At the r2SCAN + defect scattering theory level, Zn on Si's site in TiSi2 in Fddd (with a the shortest axis and c the longest) (remark: not checked against measurements) shows a residual resistivity in the dilute limit (averaged over directions) of 7.95 μΩ cm per at.%, a residual resistivity in the dilute limit (along a) of 7.79 μΩ cm per at.%, a residual resistivity in the dilute limit (along b) of 7.84 μΩ cm per at.% and a residual resistivity in the dilute limit (along c) of 8.22 μΩ cm per at.%. According to r2SCAN + defect scattering theory, a Co atom occupying a Ni lattice site (CoNi) in Ni2Al3 in P-3m1, No. 164 (remark: not checked against measurements) has a residual resistivity in the dilute limit (averaged over directions) of 1.85 μΩ cm per at.%, a residual resistivity in the dilute limit (along a) of 1.45 μΩ cm per at.% and a residual resistivity in the dilute limit (along c) of 2.64 μΩ cm per at.%.